Simulation summary

Calculations on Cu3Mg3As4 (P-43m, No. 215) (+3% biaxial strain parallel to (001), zero out-of-plane strain) with GGA-PBE yield a mean NN distance of 2.575 Å, a shortest Mg–X distance (X in the first shell) of 2.737 Å and a longest Mg bond length in the first coordination shell of 3.034 Å.

Calculations on Al2SrSi2 (P-3m1, No. 164) with r²SCAN yield a heat of formation of -0.36 eV atom⁻¹.

With PBE+D3(BJ), we obtain for In6Te3Se2S (Cm) (+1.12% shear strain between [010] and [001]) a strain energy of 0.107 meV per atom and a tangential stress of 0.097 GPa.

With GGA-PBEsol, we obtain for Nb2BiAuO6 (Pmm2, No. 25) a unit-cell edge length a of 3.671 Å, a unit-cell parameter b of 7.601 Å, a c-axis length of 4.651 Å, a volumetric mass density of 8.798 g/cc, a mean NN distance of 2.062 Å and a shortest Au–X distance (X in the first shell) of 2.797 Å.

With PET-MAD-S 1.6 (machine-learned potential), we obtain for WRu11 (R32) a lowest optical phonon frequency at Γ (imaginary shown as negative) of 105.0 1/cm.

Calculations on TaSnS2Se2 (P3m1, No. 156) with optB88-vdW yield a DOS near EF (about ±0.2 eV) of 0.528 states/eV per atom.

With HSE06@PBE, we obtain for MoWS3Se (P3m1, No. 156) ((0001) biaxial strain, ε = -2%) a theoretical Eg^dir of 1.961 eV.

Calculations on Sc4YN5 (Immm, No. 71) ([100], [010] shear strain component = +3%) with r²SCAN yield a strain energy of 5.547 meV per atom and a tangential stress of 4.878 GPa.